DFT results

Formula; Space group; Method; Result
Hf2Te3I; P3m1; rev-vdW-DF2; mean atomic volume 30.1 Å^3/atom
SrCaAl4; #216; r2SCAN; CIELAB a* − b* 13